Calculated properties

compound  space group  theory  static permittivity  observed
orthorhombic Sr3Cu2O5  Immm  PBEsol+U  15.2  -
triclinic AgCrF6  P-1  r2SCAN+U and HSE06  7.0  -
rhombohedral Ba2SrB6O12  R-3c  r²SCAN  6.9  -
orthorhombic silver thiophosphate  Pmn2_1  r²SCAN  9.3  -
FeCO3  C2/c  r2SCAN+U and HSE06  7.7  FeCO3 (siderite, R-3c): static permittivity = 6.78 (natural mineral)
orthorhombic Bi(HSeO3)(SeO3)  Cmc2_1  r2SCAN and r2SCAN+rVV10  12.5  -
cubic Be3Mn4Si3O12Se  P-43n  r2SCAN+U and HSE06  6.8  -
cubic calcium indate  Fd-3m  r²SCAN  9.3  -
tetragonal BaSrAg2S2F2  P4mm  r²SCAN  17.5  -
CoPSe  Pbca  r²SCAN  22.4  -
orthorhombic KGeON  Pca2_1  r²SCAN  7.8  -
orthorhombic Mg2CoV2O8  Cmce  r2SCAN+U and HSE06  9.3  -